Computed values

compound, space group, case, method, remark, result, lab value
ordered K0.5Li0.5CuBr2, I222, -, DFT-HSE06, -, lowest optical phonon at the zone centre (negative if imaginary) 32.18 cm⁻¹, -
Sn2ZnCuSb4, I-4, at 4.5 GPa, PET-OMat-S (machine-learned potential), -, lowest optical phonon at the zone centre (negative if imaginary) 23.82 cm⁻¹, -
NiV5, Cmmm, on the lattice of V5Pt, DFT-r2SCAN, -, lowest optical phonon at the zone centre (negative if imaginary) 131.2 cm⁻¹, -
SnGa2ZnAs4, I-42m, -, DFT-PBEsol, -, lowest optical phonon at the zone centre (negative if imaginary) 65.46 cm⁻¹, -
YScAs, P4/nmm, -, PET-MAD-S 1.6 (machine-learned potential), -, lowest optical phonon at the zone centre (negative if imaginary) 115.9 cm⁻¹, -
Pb7Sn3, C2/m, +1% biaxial strain in the (001) plane, DFT-PBEsol, -, lowest optical phonon at the zone centre (negative if imaginary) 23.21 cm⁻¹, -
BeSr2Sb2, Cmc21, -, DFT-PBEsol, -, lowest optical phonon at the zone centre (negative if imaginary) 48.01 cm⁻¹, -
TiYGe, P4/nmm, -, PET-OMat-S (machine-learned potential), -, lowest optical phonon at the zone centre (negative if imaginary) 105.8 cm⁻¹, -
InHf2N, R3m, -, DFT-r2SCAN, -, lowest optical phonon at the zone centre (negative if imaginary) 79.05 cm⁻¹, -
Pb2Fe, I4/mcm, -, HISS, doubtful: the result may have an error that comes from the set-up or the analysis, lowest optical phonon at the zone centre (negative if imaginary) -417.7 cm⁻¹, -
alpha′-digallium trisulfide, Cc, +2.4% biaxial strain in the (001) plane, DFT-PBEsol, -, lowest optical phonon at the zone centre (negative if imaginary) 68.69 cm⁻¹; mean electronic relative permittivity 6.078; long-wavelength refractive index (mean over directions) 2.465, "unstrained Ga2S3 (γ, F-43m): electronic permittivity = 5.8 (298 K, infrared reflectivity)"
PbAlRe, P4/nmm, -, PET-OMAD-S (machine-learned potential), -, lowest optical phonon at the zone centre (negative if imaginary) 43.74 cm⁻¹, -
Ge2O3, R-3, -, r2SCAN+rVV10, -, lowest optical phonon at the zone centre (negative if imaginary) 150.5 cm⁻¹, -
NaInGeF6, P312, -, DFT-r2SCAN, -, lowest optical phonon at the zone centre (negative if imaginary) 38.65 cm⁻¹; mean electronic relative permittivity 2.313; long-wavelength refractive index (mean over directions) 1.521; birefringence (extraordinary less ordinary index) 0.019, -
kesterite copper cadmium germanium sulfide, -, -, DFT-r2SCAN, -, lowest optical phonon at the zone centre (negative if imaginary) 67.39 cm⁻¹, -
RuRhCdSn, F-43m, on the lattice of RuRhZnSn, SOGGA11, -, lowest optical phonon at the zone centre (negative if imaginary) 175.2 cm⁻¹, -
ScInNa2SeS3, Pm, -, MACE-MPA-0 (machine-learned potential), -, lowest optical phonon at the zone centre (negative if imaginary) 69.49 cm⁻¹, -
cadmium gallium oxide, P-42m, +2.4% biaxial strain in the (001) plane, r2SCAN+D4, -, lowest optical phonon at the zone centre (negative if imaginary) 90.56 cm⁻¹; mean electronic relative permittivity 3.573; long-wavelength refractive index (mean over directions) 1.890, -
Ga3ZnPt4Ge4, P-43m, -, MACE-MPA-0 (machine-learned potential), -, lowest optical phonon at the zone centre (negative if imaginary) 60.07 cm⁻¹, -
CuNa2As, Cmcm, "+2% uniaxial strain along [001], other dimensions held", DFT-HSE06, -, lowest optical phonon at the zone centre (negative if imaginary) 88.40 cm⁻¹, -
Ru5TiSi4, P4/mmm, -, DFT-r2SCAN, -, lowest optical phonon at the zone centre (negative if imaginary) 62.77 cm⁻¹, -
ordered Hf0.5Zr0.5GeO4, Cm, on the lattice of HfTiGe2O8, DFT-HSE06, -, lowest optical phonon at the zone centre (negative if imaginary) 87.72 cm⁻¹, -
InCu4Ca, F-43m, +0.75% uniaxial strain along [001], HSE03, -, lowest optical phonon at the zone centre (negative if imaginary) 97.62 cm⁻¹, -
Ru2C, Pnnm, -, DFT-HSE06, -, lowest optical phonon at the zone centre (negative if imaginary) 122.4 cm⁻¹, -
Sn3Se4Te2, P3m1, -, r2SCAN+D3(BJ), -, lowest optical phonon at the zone centre (negative if imaginary) 16.97 cm⁻¹, -
B4N2PAs, P3m1, +1.5% shear strain between [11-20] and [0001], GFN1-xTB (tight binding), -, lowest optical phonon at the zone centre (negative if imaginary) 126.8 cm⁻¹, -
Zn2Cu2ZrSr, P-3m1, -, DFT-HSE06, -, lowest optical phonon at the zone centre (negative if imaginary) 69.69 cm⁻¹, -
LuMoO4Br, P-1, +0.8% uniaxial strain along [001], DFT-PBEsol, -, lowest optical phonon at the zone centre (negative if imaginary) 48.08 cm⁻¹, -
BiAuSrBa, F-43m, -, DFT-PBEsol, -, lowest optical phonon at the zone centre (negative if imaginary) 35.45 cm⁻¹; birefringence (extraordinary less ordinary index) 0.000, -
Ba3B2Sn3O12, P-62m, -, DFT-r2SCAN, -, lowest optical phonon at the zone centre (negative if imaginary) 60.02 cm⁻¹; mean electronic relative permittivity 3.562; long-wavelength refractive index (mean over directions) 1.887; birefringence (extraordinary less ordinary index) -0.013, -
NaKSbH, P3m1, -, vdW-DF2, -, lowest optical phonon at the zone centre (negative if imaginary) 52.59 cm⁻¹, -
CuTi2Ge, P4/mmm, -, DFT-r2SCAN, -, lowest optical phonon at the zone centre (negative if imaginary) 118.1 cm⁻¹, -